Simulation summary

Formula; Space group; Case; Theory; Remark; Result
the gas-phase dissociation CrCpF → CrF + Cp; -; -; CCSD(T)//ωB97X-D3(BJ); not checked against measurements; 0 K bond dissociation energy 3.43 eV
HfSiO4; I41/amd; Al on Si's site next to Si on Hf's site, in its lowest form at each charge; DFT-r2SCAN; "the pair may not be bound; not checked against measurements"; "relaxation volume for q = -3, EF at the VBM 17.0 Å^3; ΔV_rel (q = -3, EF = EC) 5.1 Å^3; gradient of formation energy against tensile biaxial strain, (001) plane, charge -3, p-type limit (EF at VBM) -239 meV/%; lowest slope of formation energy vs. tensile strain among defect orientations, uniaxial stress along [100], charge -3, Fermi level at the valence band maximum -119 meV/%; max. dE_f/dε over orientations (uniaxial stress ∥ [100], tensile ε > 0, q = -3, EF = E_VBM) -108 meV/%"
aqueous cleavage of the Si-O bond of Si(OH)2-O in the ring Si(OH)2O(SiH2O)3 (a cluster model of SiO2) by OH⁻ with N(CH3)4⁺; -; 1 M pre-complexed etchant, +3 explicit H2O, associative route; ωB97M-V/SMD//B3LYP-D4; "this method missed its lab check; the change with temperature is unreliable"; "overall free-energy barrier ΔG‡ (80 °C, largest climb from the reactants or any earlier minimum) 53.3 kJ mol⁻¹; log10 of the Eyring rate constant per bond (s⁻¹) at 80 °C and 1 M preassociated etchant 5.0"
initially unpassivated tungsten (110) surface with nitrogen adsorbed to an areal density of 4.7 atoms/nm²; -; reaction N(g) → N(surface), simulation cell with a 0.85 nm² cross-section parallel to the surface; r2SCAN+rVV10; this method missed its lab check; mean energy change of the reaction on going from zero to this coverage -6.97 eV
CH₃NH₂* dissociation to CH₃NH* + H* on the RuAl(110) surface exposing both Al and Ru; -; -; r2SCAN+rVV10//rev-vdW-DF2; "not checked against measurements; the slab's lower magnetic state isn't used"; ΔrE for separately adsorbed species -0.31 eV
amorphous In-Ga-Zn oxide (In:Ga:Zn = 2:3:1); -; "O atom (bonded to 2 In, 1 Ga and 1 Zn; to 1 In, 1 Ga and 1 Zn without the defect; 3.74 Å from the defect) at interstitial H (charge -1; as a hydroxyl; nearest metals Zn at 2.4 Å, In at 2.5 Å, In at 2.5 Å, Ga at 2.7 Å and Ga at 2.7 Å)"; DFT-r2SCAN; "such values missed their lab check; a learned potential made the glass; metals trap two of the electrons, and in HSE06 such forms are almost never as stable as charge +1"; "¹⁷O quadrupolar coupling constant C_Q -4.25 MHz; ηQ 0.56"
short-circuited Pt/o-Hf₀.₅Zr₀.₅O₂/Pt heterostructure (polar Pca2_1 phase, all layers (111)-oriented); -; 6 cation planes thick, ordered alloy, fcc Pt strained to fit the film, abrupt single-domain model, polarization counted from cubic fluorite, with Si in place of all the outermost cations at its top interface, polarized toward the top interface; RPBE on r2SCAN+rVV10 geometries; "not checked against measurements; an electrode reconstructed; rough, as the potential in the film isn't linear; an electrode reconstructed in the reference capacitor"; ΔΦBn (top interface, vs. stoichiometric interface) -0.56 eV
ZrSiO4; I41/amd; Pd on Si's site; DFT-HSE06; "less sure for a partly filled d or f shell; the host's gap may be too narrow"; "E(2-/3-) - E_VBM 4.83 eV; E_CBM - E(2-/3-) 1.62 eV; E(3-/4-) - E_VBM 5.71 eV; E_CBM - E(3-/4-) 0.74 eV"
(0001) surface of β-Si₃N₄ bearing 6.0 NH₂ and 6.0 NH per square nanometer; -; band of the N-H stretch of weakly hydrogen-bonded NH bonded to two Si (one mode per cell) at the reacting site before the step N-HfCl3* + N2H4 → N-HfCl2(NHNH2)* + HCl (earlier: HfCl4 binds at N-H and loses Cl as HCl), cell covering 1.5 square nanometres; rev-vdW-DF2; such values missed their lab check in r2SCAN+rVV10; harmonic frequency 3240 cm^-1
Si–O bond cleavage in SiF₃-OSiH₃ (a cluster model of SiO₂) by HF₂⁻ in aqueous solution; -; no extra explicit H2O, [etchant] = 1 M, associative mechanism; r2SCAN-D4/SMD//B3LYP-D4; "this method missed its lab check; with so few waters the separated reactants lie too high, so the etchant seems too reactive"; "G(first intermediate, adduct) − G(separated reactants) at 25 °C -33.1 kJ mol⁻¹; Gibbs free energy ΔG at 25 °C of the second transition state, in which the Si–F bond forms and hydrogen is transferred, referenced to infinitely separated reactants 21.9 kJ mol⁻¹; G(INT2, adduct) − G(separated reactants) at 25 °C -46.5 kJ mol⁻¹; TS3 free energy vs. free reactants (Si-O bond rupture, 25 °C) -37.2 kJ mol⁻¹; free energy of the product complex with respect to the isolated reactants at 25 °C -55.6 kJ mol⁻¹"
reaction SiHCl3* → SiCl3* + H* on Si-terminated IrSi(011) (axes b < a < c) precovered with 3.8 PF3 per nm²; -; 1.57 nm² of surface per periodic cell; r2SCAN+rVV10//rev-vdW-DF2; the same calculation in rev-vdW-DF2 missed its lab check on clean surfaces' barriers; "intrinsic activation energy of the surface step, from the adsorbed reactant 0.22 eV; ETS − E(gas-phase reactant) -0.17 eV; TS energy shift, covered minus clean surface, gas-referenced 0.35 eV"
single ruthenium adatom at the Mn-substituted A step (square microfacet) of Ru(0001), Mn in every third edge site; -; -; r2SCAN+rVV10; "this method missed its lab check on barriers; the added element's arrangement is assumed"; "terrace migration energy for hopping, upper terrace 0.606 eV; diffusion barrier for hopping along the lower step edge 1.260 eV; step-descent barrier by hopping, from the upper step edge 0.890 eV; Ehrlich-Schwoebel (ES) barrier, hopping mechanism, as descent saddle minus terrace saddle 0.572 eV"
clean InAs(110); -; reaction Te (adatom) + As (top layer) → Te (top layer) + As (adatom) (incorporation of an adatom), 1.57 nm² cell; r2SCAN+rVV10; -; "avg. Te-substrate bond distance (adatom) 3.03 Å; average Te–substrate bond length for Te incorporated in the top layer 2.94 Å"
TiSi₂; Cmcm, no. 63; freestanding [001]-oriented nanowire, 0.78 nm in diameter,, 12 atoms per unit cell, composition Ti₄Si₈, T = 300 K, transport along the wire axis; PBEsol on rescaled r2SCAN geometries; not checked against measurements; "ballistic conductance Gb 2.98 G₀; Sharvin conductance per unit area 0.490 ×10¹⁵ S/m²; ballistic conductance per unit area relative to bulk 1.28; σ/σ_bulk in the constant relaxation time approximation with τ = τ_bulk 0.799; ratio of majority-spin to total ballistic conductance 70 %"
the gas-phase abstraction Co(tmeda)Cl2 + CH3 → Co(CH3N(CH2)CH2CH2N(CH3)CH3)Cl2 + CH4; -; tmeda: tetramethylethylenediamine; ωB97M-V//ωB97X-D3(BJ); spin-contaminated; "Eckart tunnelling correction κ for the highest-energy TS at 100 °C 14; Eckart tunnelling correction κ for the highest-energy TS at 200 °C 4.5; Eckart tunnelling correction κ for the highest-energy TS at 300 °C 2.7; Eckart tunnelling correction κ for the highest-energy TS at 400 °C 2"
gas-phase dissociative ionization e⁻ + Sc(NMe2)3 → Sc(NMe2)2 + NMe2⁺ (rearranged) + 2 e⁻; -; -; PBE0-D3(BJ)//ωB97X-D3(BJ); not checked against measurements; 0 K thermochemical limit for the reaction 9.45 eV
alpha-quartz SiO2; P3221; Zr on Si's site next to interstitial Na, charge 0, spin 1/2, about C1 symmetry, nucleus: O with 2 Si at 1.62 to 1.63 Å, 3.32 Å from the atom with the most spin; r2SCAN on HSE06 geometries; this charge is never the stable one; "CQ(¹⁷O) -5.17 MHz; atomic spin population (Voronoi partitioning) 0.024 electrons"
a parallel bilayer of GaSe in AbbA AbbA stacking; -; at -2% biaxial strain, sites lettered from the bottom, anions in capitals; rev-vdW-DF2; "not checked against measurements; sensitive to the choice of valence shells"; "E − E(AbbA BccB) 61.34 meV per unit cell; distance from the top atomic plane of the lower layer to the bottom atomic plane of the upper layer 3.856 Å"
paratellurite (TeO₂); -; substitutional vanadium on the Te site; DFT-r2SCAN; -; "Q_Bader(V), q = +1 2.28 e; Q_Bader(V), q = 0 2.12 e; Q_Bader(V), q = -2 2.15 e; Q_Bader(V), q = -3 1.95 e"
clean m-HfO₂(001); -; "F atom (bonded to W, and to 2 Hf of the surface; one of 2 alike) of intact adsorbed WF6, surface concentration Γ = 0.95 nm⁻²"; PBEsol ΔSCF on r2SCAN+rVV10 geometries; "its lab check passed, but had no case like this; the surface is metastable, as it has a lower form; at best metastable, as a reacted form is lower; a bond of the surface opens"; EB(F 1s) (adsorbate-free surface E_vac = 0, calibrated to one experimental line) 691.88 eV
layered hexagonal AlN alloyed with Sr and Si (4.17% and 4.17% of the cation sublattice, respectively), flat layers imposed; -; fully relaxed, single Al₄₄Sr₂Si₂N₄₈ SQS; r2SCAN+rVV10; -; "mean Al charge state from Bader partitioning, positive for electron loss 2.52 e; mean Sr charge state from Bader partitioning, positive for electron loss 1.35 e; mean Si charge state from Bader partitioning, positive for electron loss 3.12 e; mean N charge state from Bader partitioning, positive for electron loss -2.50 e"
(0001) surface of AlN with three fluorine atoms for every four outermost aluminum atoms; -; "surface Al atom (bonded to F and 3 N; 1.7 Å below the adsorbate-free surface's top heavy atom; one of 2 alike) beside reacted HBr (split into Br (on Al) and H (on F)), surface concentration Γ = 1.00 nm⁻²"; HSE06 ΔSCF on r2SCAN+rVV10 geometries; "its lab check passed, but had no case like this; the slab has an unscreened polarization field; the slab's own field lowers the top's lines by roughly 0.55 eV against the substrate's; its calibration, in a metal, may not carry over; other products may be lower"; EB(Al 2p3/2) (adsorbate-free surface E_vac = 0, calibrated to one experimental line) 79.79 eV
aqueous hydrolysis step [Ce(C₂O₄)₂(H₂O)₄]⁻ + H₂O → [Ce(C₂O₄)₂(OH)(H₂O)₄]²⁻ + H⁺; -; ligand, in any protonation state: oxalate; PBE0-D3(BJ)/SMD//B3LYP-D4 with 12 explicit outer waters; "the same calculation in ωB97M-V/SMD missed its lab check; the method's mean absolute error on like measurements is 2.2 log units"; acid ionization constant (pK_a) at 25 °C 11.8
In-Zn-O in the amorphous phase (In:Zn at. ratio 2:1); -; In atom (bonded to 6 O at 2.14 to 2.26 Å), undefected host, quenched structure no. 3; r2SCAN with semicore states; "such values missed their lab check, which had only other elements; a learned potential made the glass"; C_Q(¹¹⁵In) 186 MHz